DFT results

r2SCAN meta-GGA run on monoclinic LaY4Se5 (C2/m) finished: distance between the nearest yttrium and selenium atoms = 2.86 Å, distance between the nearest lanthanum and selenium atoms = 3.02 Å
r2SCAN meta-GGA run on tetragonal TiPd4Zn2Ga (P4/mmm) finished: Ga 4s PDOS per atom integrated over occupied states = 1.2, occupied Ga 4s band centre relative to E_F = -7.49 eV, Ga 4p PDOS per atom integrated over occupied states = 2.6, occupied Ga 4p band centre relative to E_F = -3.97 eV
r2SCAN meta-GGA run on tetragonal Ag4As (I4/m) finished: electric field gradient (EFG) V_zz at silver nuclei = 0.78 ×10²¹ V/m², (V_xx − V_yy)/V_zz at the Ag site = 0.83, electric field gradient (EFG) V_zz at arsenic nuclei = -1.56 ×10²¹ V/m², (V_xx − V_yy)/V_zz at the As site = 0.00, As quadrupolar coupling constant C_Q (absolute value) = 11.7 MHz, max. NQR freq. (As) = 5.86 MHz
r2SCAN meta-GGA run on monoclinic Ca2Ni2Al (C2/c) finished: V/N = 19.5 Å³ per atom
r2SCAN meta-GGA run on tetragonal Mg2ZrPd3 (P4/mmm) finished: average QTAIM atomic volume of Mg = 5.6 Å^3, average QTAIM atomic volume of Zr = 14.5 Å^3, average QTAIM atomic volume of Pd = 24.6 Å^3
r2SCAN meta-GGA run on rhombohedral Ba2Mg2Al15 (R-3m) finished: mean net atomic charge of Ba from Bader analysis = 1.08 e, mean net atomic charge of Mg from Bader analysis = 1.52 e, mean net atomic charge of Al from Bader analysis = -0.34 e
r2SCAN meta-GGA run on RhIr2 (P4/mmm) finished: ΔH_f = -0.01 eV/atom
r2SCAN meta-GGA run on Zr4RuRh3 (P4/mmm) finished: V/N = 17.6 Å³ per atom
r2SCAN+rVV10 run on monoclinic PdIrTe4 (P2/m) finished: elastic tensor component C46 = -3.9 GPa
r2SCAN meta-GGA run on orthorhombic Ta2Nb2Pd (Fmmm) finished: elastic tensor component C44 = 27.0 GPa, elastic tensor component C55 = 89.2 GPa, elastic tensor component C66 = 53.3 GPa
r2SCAN with spin–orbit coupling run on triclinic C16H10Br2O3 (P-1) finished: r2SCAN band gap with spin-orbit coupling = 2.71 eV
r2SCAN meta-GGA run on trigonal VMo2NiP4 (P-3m1) finished: ΔH_f = -0.72 eV/atom
r2SCAN meta-GGA run on monoclinic La4RuSb (P2_1/m) finished: magnetic moment = 0.08 μ_B/atom
r2SCAN meta-GGA run on monoclinic YSnF7 (P2_1) finished: hole effective mass along the b axis = 6.8 m_e
r2SCAN shifted to the HSE06 gap run on monoclinic IrSbTe (P2_1/c) finished: refractive index n for 589 nm light polarised at 51° to the c axis = 4.90, refractive index n at 36° from [100] (λ = 589 nm) = 5.23, refractive index n along [010] at λ = 589 nm = 5.21
r2SCAN meta-GGA run on Mn3SiC (Cmcm) finished: elastic tensor component C44 = 115 GPa, elastic tensor component C55 = 110 GPa, elastic tensor component C66 = 145 GPa